At the TM level, the CrBr₂(001) surface (P4₂/mnm, No. 136) (film thickness 9.4 Å) shows an ionization energy of 4.87 eV.